Simulation summary

Ca2AsPS6 [R3] was studied in MACE-MPA-0+D3(BJ) (machine-learned potential), where its lowest optical phonon at the zone centre (negative if imaginary) equals 58.16 cm⁻¹.
Within DFT-PBEsol, rhombohedral Br6 K2 La1 Rb1 [R3] (+0.5% equibiaxial strain in (0001)) is found to have a lowest optical phonon at the zone centre (negative if imaginary) of 35.25 cm⁻¹, a mean electronic relative permittivity of 2.725, a long-wavelength refractive index (mean over directions) of 1.651 and a birefringence (extraordinary less ordinary index) of -0.004.
Ba2HgP2 [I4/mmm] was studied in SOGGA, where its lowest optical phonon at the zone centre (negative if imaginary) equals 35.64 cm⁻¹.
triclinic Ag2 Br2 Hg1 I2 [P1] (+1.5% equibiaxial strain in (010)) was studied in DFT (r2SCAN), where its lowest optical phonon at the zone centre (negative if imaginary) equals 21.92 cm⁻¹, its mean electronic relative permittivity equals 4.538 and its long-wavelength refractive index (mean over directions) equals 2.130.
Within HSEsol, tetragonal Ge1 Hg2 Te4 [I-4] is found to have a lowest optical phonon at the zone centre (negative if imaginary) of 35.94 cm⁻¹.
Within PET-OMAD-S+D3(BJ) (machine-learned potential), trigonal Al3 As6 Ga2 In1 [P3m1] (+1.5% equibiaxial strain in (0001)) is found to have a lowest optical phonon at the zone centre (negative if imaginary) of 31.76 cm⁻¹.
Within Stillinger-Weber (force field), rhombohedral ordered Hg0.8Zn0.2Se0.4Te0.6 [R3m] (-3% equibiaxial strain in (11-20)) is found to have a lowest optical phonon at the zone centre (negative if imaginary) of 23.43 cm⁻¹.
orthorhombic Hg1 S2 Te1 Zn2 [Imm2] was studied in DFT (r2SCAN), where its lowest optical phonon at the zone centre (negative if imaginary) equals 26.29 cm⁻¹, its mean lattice thermal conductivity at 300 K equals 1.523 W/(m K) and its mean lattice thermal conductivity at 300 K with a single isotope of each element equals 1.542 W/(m K).
Within PET-OMat-S (machine-learned potential), TaW3Mo4 [Pmmm] is found to have a lowest optical phonon at the zone centre (negative if imaginary) of 98.42 cm⁻¹.
Within hybrid DFT (HSE06), orthorhombic Au1 Pt1 Rh1 Ti1 [Pmmm] (at the lattice parameters of ZrRhPtAu) is found to have a lowest optical phonon at the zone centre (negative if imaginary) of -100.4 cm⁻¹.
Within DFT (r2SCAN), hexagonal Au1 Co1 Te2 [P63/mmc] is found to have a lowest optical phonon at the zone centre (negative if imaginary) of 17.80 cm⁻¹.
Within DFT-PBEsol, GaAl6BN8 [F-43m] (at 4.5 GPa) is found to have a lowest optical phonon at the zone centre (negative if imaginary) of 180.6 cm⁻¹, a mean lattice thermal conductivity at 300 K of 55.10 W/(m K) and a mean lattice thermal conductivity at 300 K with a single isotope of each element of 56.90 W/(m K).